Compound & Symmetry & Theory & Remark & Result \\
\hline
Th$_{3}$Ni$_{8}$Ge$_{8}$(001) surface & I4/mmm & r2SCAN & on (001), O next to Ge, H to Ni & r2SCAN H$_{2}$O(g) dissociative chemisorption barrier 0.78 eV; kinetic barrier to dissociation of surface-bound H$_{2}$O with the r2SCAN meta-GGA 0.95 eV; TS energy for H$_{2}$O bond scission calculated with the r2SCAN meta-GGA 0.78 eV; final-state energy for H$_{2}$O dissociation onto adjacent sites (r2SCAN) -0.18 eV \\
Hf$_{6}$C$_{2}$N$_{5}$(0001) surface & R-3m & r2SCAN & on (0001), O next to Hf, H to N & final-state energy for H$_{2}$O dissociation onto adjacent sites (r2SCAN) -0.87 eV \\
Si$_{4}$B$_{2}$O$_{11}$ & C2/m & r²SCAN+rVV10 & - & exfoliation energy 6.5 meV/Å² \\
beta-RhBi$_{2}$(100) surface & - & the study of adsorption in BEEF-vdW (on RPBE's structures) & - & σ(E$_{ads}$) of OH from the BEEF-vdW ensemble 0.25 eV; σ(E$_{ads}$) of OOH from the BEEF-vdW ensemble 0.33 eV; BEEF-vdW error estimate for the adsorption energy of OH relative to that of OOH 0.16 eV \\
Ac$_{2}$GaAlO$_{6}$(110) surface & P4/mmm & r2SCAN & may be polar & γ$_{surf}$ 3.64 J/m² \\
Ga$_{13}$SbAs$_{7}$P$_{7}$(12-38) surface & R3 & r2SCAN & - & γ$_{surf}$ 0.61 J/m² \\
HfRe(111) surface & Fd-3m & PBEsol & - & γ$_{surf}$ 2.48 J/m² \\
Li2Pt3 & P4332 & r2SCAN & - & shear modulus G 50 GPa; E-modulus 135 GPa \\
Ba$_{6}$VMo$_{5}$O$_{24}$ & P-1 & r²SCAN+U & the magnetic order is undecided & maximum on-site magnetic moment 0.58 μ_B; saturation magnetisation μ_0M_s 0.02 T; magnetic energy difference ΔE = E$_{other}$ − E$_{FM}$ (lowest-energy other order) 0.0 meV per magnetic atom \\
CuBe$_{2}$InTe$_{4}$(101) surface & I-42m & r²SCAN+rVV10 & - & γ$_{surf}$ 0.59 J/m² \\
Ba4Mo3Se7 & Fm-3m & HSE06 & - & theoretical lowest direct bandgap 1.52 eV; theoretical E$_{g}$^SOC 1.48 eV \\
Ho$_{3}$Cu$_{3}$AlSi$_{2}$(111) surface & Pnma & r2SCAN & - & electron work function 3.56 eV \\
SnSi$_{9}$(11-1) surface & Cc & r2SCAN & may be polar & γ$_{surf}$ 1.46 J/m² \\
Sc$_{7}$Ta$_{2}$N$_{7}$ & I4/mmm & r2SCAN & - & shear modulus G 134 GPa; E-modulus 330 GPa \\
YCuSb & R3m & r2SCAN & - & total magnetic moment per atom 0.00 μ_B/atom \\
WN2 & P-6m2 & r2SCAN & - & formation enthalpy -0.36 eV atom⁻¹ \\